hydroxylated monoclinic HfO₂(1̄11) surface (2.3 terminal OH/nm², 2.3 bridging OH/nm²), C atom (in C4H13N2OSn; bonded to 3 H and N; one of 4 alike) of the adsorbed product of the step O-Sn(NMe2)3* + H2O → O-Sn(NMe2)2(OH)* + HNMe2 (earlier: Sn(NMe2)4 binds at O-H and loses NMe2 as HNMe2), adsorbed at a surface density of 0.76 × 10¹⁴ per cm²; PBEsol ΔSCF on r²SCAN+rVV10 geometries (remark: not checked against measurements; the product may have lower forms); ΔEB(C 1s) vs. gas-phase Sn[N(CH3)2]4 (C bonded to 3 H and N): -0.15 eV
low-cristobalite SiO₂ (101) facet terminated by single silanols at 4.9/nm², C atom (in C2H6Al; bonded to 2 H, C and Al) of the adsorbed product of the step O-AlEt2* → O-AlHEt* + CH2=CH2 (earlier: AlEt3 monomer binds at O-H and loses Et as C2H6), adsorbed at a surface density of 0.61 × 10¹⁴ per cm²; r²SCAN ΔSCF on r²SCAN+rVV10 geometries (remark: not checked against measurements; the product may have lower forms); C 1s binding energy minus that of C with bonds to 2 H, C and Al in triethylaluminium vapour: -0.50 eV; initial-state C 1s CLS referenced to C bonded to 2 H, C and Al in AlEt3 vapor: -0.05 eV; final-state effect on the C 1s core-level binding-energy shift relative to C bonded to 2 H, C and Al in gas-phase Al(C2H5)3: -0.45 eV